HSE06 gives Na2Nb4Mo2O17 (P321) a theoretical band gap of 3.61 eV. r2SCAN predicts that Ba8Hf3Sb4O24 (Cmmm) has a heat of formation of -2.86 eV per atom. r2SCAN predicts that ZrPt (P4/nmm) has a heat of formation of -0.93 eV per atom. In the lab, ZrPt (Cmcm) shows a formation enthalpy of -0.99 eV/atom. r2SCANh predicts that TiZn16Sn7Si8P32 (P-4) has a heat of formation of -0.36 eV per atom. r2SCAN predicts that Ti4VCrC6 (P2/m) has a heat of formation of -0.73 eV per atom. r2SCAN+rVV10 predicts that the (1-12) surface plane of Ti6Sn4W3MoO32 (P1) (remark: from the mean of two faces 0.3 eV apart; a learned potential puts a cut that couldn't be used 0.34 J/m² lower) has an electron affinity χ from a semilocal functional of 5.64 eV and a semilocal IP of 8.11 eV. r2SCAN gives the (001) surface of Rh3SnBi (Pnma) a ΔE_ads of undissociated CO2 at the r²SCAN level of -0.18 eV. r2SCAN gives Ti3Co4Ga (R-3m) a maximum magnetic moment on an individual atom of 1.29 Bohr magnetons, a magnetization of 0.34 T, an absolute spin polarisation at the Fermi level of 100 % and a lowest energy among non-FM spin configurations, referenced to FM of 67 meV per magnetic atom. r2SCAN+U predicts that Mo7(PO4)6 (P-1) has an average volume per atom of 12.4 Å3/atom. r2SCANh predicts that ThNiSn (F-43m) has a heat of formation of -0.80 eV per atom. r2SCAN+rVV10 gives TlScS2 (R-3m) a bulk modulus of 59 GPa. r2SCAN+rVV10 gives the (111) surface of Ru4Zn2SnGe (P4/mmm) a workfunction of 4.46 eV. r2SCAN+rVV10 gives YAgTe2 (P-421m) a crystallographic density Dx of 6.39 g/cm3, an energy relative to competing phases of 2 meV per atom and a cohesive energy of the solid of 4.20 eV per atom. Measurements on it find a density of 6.45 g/cm³ (tetragonal, AgGdTe2 type, X-ray). PBEsol predicts that Pr3Si2B15 (Pmma) (remark: 4f moments left out) has a net magnetic moment μ of 0.00 Bohr magnetons per atom. the study of doping limits (r2SCAN, against HSE06's band edges) gives NiPtP4 (Pna21) an E_pin(p-type) − E_VBM of -0.62 eV and an n-type pinning energy below the CBM of -0.96 eV. r2SCAN+rVV10 gives CsRbSi2 (C2/c) a crystallographic density Dx of 3.15 g/cm3, an energy relative to competing phases of 12 meV per atom and a cohesive energy of the solid of 2.96 eV per atom. r2SCAN predicts that Zr10ON10 (P1) has a G of 144 GPa and a Young modulus of 357 GPa. r2SCAN+rVV10 gives Sr7Bi23O40 (C2/m) an average volume per atom of 18.4 Å3/atom. r2SCAN gives Nb2Mo4PdHg5C4 (P-3m1) an average volume per atom of 15.1 Å3/atom. r2SCAN predicts that MnRu3Ga4 (Im-3m) has a maximum magnetic moment on an individual atom of 3.57 Bohr magnetons and a lowest energy among non-FM spin configurations, referenced to FM of -235 meV per magnetic atom. r2SCAN+rVV10 predicts that Be2PoTe (Pmc21) has a bulk modulus of 56 GPa. r2SCAN gives Li8Ba3Ca3Si4N12 (P2) a crystallographic density Dx of 3.92 g/cm3, an energy relative to competing phases of 30 meV per atom and a cohesive energy of the solid of 4.42 eV per atom. r2SCAN gives the (121) surface plane of TiTa2Co2CuInSn2 (Imm2) (no spin) (remark: may be polar) a surface energy of 2.19 J/m². r2SCAN predicts that TiCr2B4 (Immm) (no spin) has a heat of formation of -0.65 eV per atom. r2SCAN gives CuMg4Zn4Be6AlTe16 (I-4) a crystallographic density Dx of 4.84 g/cm3, an energy relative to competing phases of 42 meV per atom and a cohesive energy of the solid of 3.07 eV per atom. r2SCAN predicts that NaGaSi2O6 (Pbca) has a net magnetic moment μ of 0.00 Bohr magnetons per atom. HSE06 gives chalcopyrite MgSiP2 a heat of formation of -0.50 eV per atom. HSE06 predicts that Si2(CN2)3 (R-3c) has a net magnetic moment μ of 0.00 Bohr magnetons per atom. r2SCAN+rVV10 predicts that Cs3Sc3Te2Se4 (P-3m1) has a heat of formation of -1.72 eV per atom. r2SCAN+rVV10 gives Cs2Zr4O9 (R-3m) a heat of formation of -3.31 eV per atom. PBEsol gives TiV4W8Hg2 (C2/m) an area-weighted mean surface energy from the Wulff construction of 1.03 J/m², a Wulff area ratio A_{hkl}/A_total for the dominant form of 76 %, a particle flatness (Wulff model) of 5.76, an elongation of the Wulff shape of 1.01, a sphericity (Wulff construction) of 0.57 and a nanoparticle formation energy (size 5 nm) of 0.140 eV per atom. r2SCAN predicts that K2YPd5As2 (I4/mmm) has a bulk modulus of 26 GPa.